Simulation summary

Ba<sub>2</sub>OI<sub>2</sub> (space group Ibam) by DD-r2SCANH with spin-orbit coupling => smallest vertical gap relative to the band gap E<sub>g</sub>, both from DD-r2SCANH 0.29 eV
AsTeI (space group P3m1) by DD-r2SCANH with spin-orbit coupling => smallest vertical gap relative to the band gap E<sub>g</sub>, both from DD-r2SCANH 0.07 eV
Ca2BN2(N3) (space group C2/m) by DD-r2SCANH => smallest vertical gap relative to the band gap E<sub>g</sub>, both from DD-r2SCANH 0.18 eV
calcium aluminum telluride (CaAl<sub>2</sub>Te<sub>4</sub>) (space group I-4) by DD-r2SCANH with spin-orbit coupling => smallest vertical gap relative to the band gap E<sub>g</sub>, both from DD-r2SCANH 0.14 eV